Simulation summary

## Tl₂Sc₂PaSe₆ [C2/m]
r2SCAN+rVV10 results
electron effective mass: 3.30 mₑ